At the r²SCAN level, BaHfPb2O6 (space group F-43m) shows a formation energy of -2.38 eV/atom. At the PET-OMat-S (machine-learned potential) level, Fe6MnGe (space group P4/mmm) shows a formation energy of -0.02 eV/atom. According to DFT-LDA, CuRuTi6 (space group I4/mmm, no. 139) (remark: doubtful: it includes the strain energy of another functional's geometry) has a formation energy of -0.20 eV/atom. At the r²SCAN+SOC level, W3Ge4 (space group I4/mmm, no. 139) shows a formation energy of 0.14 eV/atom. At the SevenNet-0 (machine-learned potential) level, AgNaCs2F6 (space group Fm-3m, no. 225) shows a formation energy of -2.11 eV/atom. At the r²SCAN level, CuNaS (space group P6_3/mmc, no. 194) shows a formation energy of -0.81 eV/atom. According to r²SCAN, PtTaSi (space group P-62m, no. 189) has a formation energy of -0.70 eV/atom. At the GGA-PBEsol level, ZnRh7 (space group Fm-3m, no. 225) shows a formation energy of -0.07 eV/atom. According to r²SCAN, Cd4Pb2SSe5 (space group P3m1, no. 156) has a formation energy of -0.64 eV/atom. At the r²SCAN level, PtCo2Fe3 (space group P-3m1, no. 164) shows a formation energy of -0.20 eV/atom. At the HSE level, TiScO3 (space group Pmn2_1, no. 31) shows a formation energy of -3.26 eV/atom. At the MS2 level, TiRuIr2Si5 (space group P3m1) (remark: doubtful: it includes the strain energy of another functional's geometry) shows a formation energy of -0.36 eV/atom. At the RPA@PBEsol level, Ni5Sn (space group P-62m, no. 189) (remark: doubtful: it includes the strain energy of another functional's geometry) shows a formation energy of -0.08 eV/atom. According to MACE-MPA-0 (machine-learned potential), Sn3HfS3Se5 (space group P3m1) (remark: doubtful: it includes the strain energy of another functional's geometry) has a formation energy of -0.62 eV/atom. At the r²SCAN+rVV10 level, SnMgSi2O6 (space group R-3, no. 148) shows a formation energy of -2.57 eV/atom. According to MS-PBEl, Ta4V2C3N3 (space group P3m1, no. 156) has a formation energy of -0.57 eV/atom.